Computed values

Ge dangling bond bonded to two Si atoms and one Ge atom near the interface between SiO2 and fully relaxed Si0.75Ge0.25(001), 1.4 Å into the Si0.75Ge0.25 from interface 1, total charge +1, reaction: Ge-H + H in a bond of the channel → bare Ge + H2 | HSE06 (remark: one path at one site in one model; the reactants have a lower arrangement; this method missed its lab check) | initial state energy (E_IS) with respect to the isolated neutral DB, gaseous H2 and a hole at the Si0.75Ge0.25 valence band edge 0.12 eV